| Compound | Symmetry | Case | Theory | Result |
|---|---|---|---|---|
| NbW<sub>2</sub>MoSe<sub>8</sub> | #44 | - | GFN1-xTB (tight binding) | volume 19 Å³ per atom |
| HfTi2VO8 | Cm | -1.5% biaxial strain in the (001) plane | DFT (PBE) | maximum first-shell Hf–neighbour separation r<sub>max</sub> 2.385 Å; strain component in the direction normal to (001) 1.306 % |
| NiAuAg<sub>2</sub>In<sub>2</sub> | #156 | - | SevenNet-0 (machine-learned potential) | ΔE<sub>f</sub> 0.0 eV per atom |
| In2BAsSb2 | P3m1 | - | DFT (LDA) | ΔE<sub>f</sub> 0.2 eV per atom |